Calculated properties

- Li3YAc2Se6 (C2/m): r²SCAN+rVV10 shifted to the HSE06 gap index of refraction at 9° to the a-axis for a wavelength of 589 nm 2.59, refractive index at 589 nm for light polarized along b 2.63, n (λ = 589 nm, E nearly ⊥ ab) 2.72
- Y2MgPd4Ge3 (P-4m2): DFT-r2SCAN cell volume per atom 18.6 A^3/atom
- KPH2S2 (C2/c): r²SCAN shifted to the HSE06 gap optical absorption edge at 1 μm⁻¹ (direct transitions only) 4.69 eV, calculated absorption edge offset above E_g 0.12 eV, optical absorption edge at 10 μm⁻¹ (direct transitions only) 5.15 eV, coefficient of direct absorption for 589 nm light 0.00 per μm, ideal solar cell efficiency for a 0.5 μm thick absorber with direct absorption only 0.0 %
- β-Cr2P2O7: r²SCAN+U shear modulus of elasticity 45.9 GPa, Young's modulus 119 GPa, Poisson's ratio 0.30, mass per unit volume 3.58 g/cm³, bulk modulus 77.2 GPa, A_U 4.6
- PaHg (P-6m2): DFT-r2SCAN ρλ figure of merit along the worst transport axis 11.8 ×10⁻¹⁶ Ω m²
- K2CeCrSe4 (P2/m): r²SCAN+rVV10 magnetization 0.21 T, spin polarization at E_F 100 %
- SrCa2Ga3 (Cmmm): DFT-r2SCAN reflectivity at 450 nm 57 %, reflectivity at 550 nm 64 %, reflectivity at 633 nm 71 %, reflectivity at 650 nm 70 %
- Cs4La3NpS8 (R-3m): r²SCAN+rVV10 avg. Bader vol. (Cs) 37.4 Å^3, avg. Bader vol. (La) 21.6 Å^3, avg. Bader vol. (Np) 21.9 Å^3, avg. Bader vol. (S) 34.1 Å^3
- wurtz-kesterite Li2ZnSnSe4: r²SCAN shifted to the HSE06 gap n(589 nm, E ⊥ ab) 2.50, n_a(589 nm) 2.53, refractive index at 589 nm for light polarized along b 2.54
- RbBeTiTe3 (P21/m): r²SCAN+rVV10 d_NN(Be–Te) 2.43 Å, d_NN(Ti–Te) 2.74 Å, d_NN(Rb–Te) 3.62 Å
- CaNiPtO4 (Imma): r²SCAN+U first-order pressure coefficient of the electronic gap -0.3 meV/GPa, calculated band gap volume deformation potential 0.05 eV, calculated logarithmic volume derivative of the minimum direct bandgap 0.78 eV, d(log moment)/d(log volume) 0.00, bulk modulus 144 GPa
- Pd6CuTe (C2/m): DFT-r2SCAN interband contribution to ε_2 at 0.5 eV 93, interband contribution to ε_2 at 0.75 eV 72, interband contribution to ε_2 at 1 eV 51, interband contribution to ε_2 at 1.25 eV 40, interband contribution to ε_2 at 1.5 eV 30, interband contribution to ε_2 at 2 eV 20
- Y6Ir5Au (Immm): DFT-r2SCAN single-crystal elastic constant C44 50.2 GPa, single-crystal elastic constant C55 32.4 GPa, single-crystal elastic constant C66 49.7 GPa
- Fe3Ni (P2/m): DFT-r2SCAN real permittivity ε′ at 633 nm -5.6, imaginary part of the dielectric constant at a wavelength of 633 nm 19
- SrPd2Au (R-3m): DFT-r2SCAN interband contribution to ε_2 at 0.5 eV 36, interband contribution to ε_2 at 0.75 eV 25, interband contribution to ε_2 at 1 eV 23, interband contribution to ε_2 at 1.25 eV 32, interband contribution to ε_2 at 1.5 eV 29, interband contribution to ε_2 at 2 eV 21
- Sb2S (P-3m1): DFT-HSE06 calculated energy gap including spin-orbit interaction 0.08 eV
- Sc2PtIn (P4/mmm): DFT-r2SCAN (remark: metallic, and in good metals electrons carry most of the heat) bulk/shear modulus ratio 3.21, v_l 3.96 km s⁻¹, transverse speed of sound 1.86 km s⁻¹, average elastic wave velocity v_m 2.09 km s⁻¹, Debye temp. 229 K, minimum lattice thermal conductivity 0.58 W/(m·K)
- Pb4EuSb3O13 (Cm): r²SCAN shifted to the HSE06 gap n_∞ 2.06, electronic dielectric constant 4.26, refractive index at a wavelength of 589 nm 2.12, Δn(λ → ∞) 0.015, optical birefringence at 589 nm 0.022, optical absorption edge at 1 μm⁻¹ (direct transitions only) 2.92 eV
- Mg2Ga (Cmcm): DFT-r2SCAN Ga 4s projected DOS at the Fermi level (states/eV per Ga atom) 0.080, Ga 4p projected DOS at the Fermi level (states/eV per Ga atom) 0.46
- LaCeCu2Ge2 (P-3m1): DFT-r2SCAN avg. Im ε_inter for λ from 800 to 2500 nm 23
- V12MnGe3 (Pmmm): DFT-r2SCAN (remark: metallic, and in good metals electrons carry most of the heat) bulk/shear modulus ratio 1.94, v_l 6.59 km s⁻¹, transverse speed of sound 3.64 km s⁻¹, average elastic wave velocity v_m 4.06 km s⁻¹, Debye temp. 512 K, minimum lattice thermal conductivity 1.4 W/(m·K)
- RbAgFe2Br8 (P-3): r²SCAN+U+rVV10 shifted to the HSE06 gap calculated absorption edge offset above E_g 0.00 eV, optical absorption edge at 10 μm⁻¹ (direct transitions only) 2.57 eV, coefficient of direct absorption for 589 nm light 0.00 per μm, ideal solar cell efficiency for a 0.5 μm thick absorber with direct absorption only 13.0 %
- Ca3Ag2Au2 (Cmmm): DFT-r2SCAN Ca 3d projected DOS at the Fermi level (states/eV per Ca atom) 0.45, Ag 4d projected DOS at the Fermi level (states/eV per Ag atom) 0.027, Au 5d projected DOS at the Fermi level (states/eV per Au atom) 0.042
- YScAu4Zn2 (R-3m): DFT-r2SCAN cell volume per atom 18.6 A^3/atom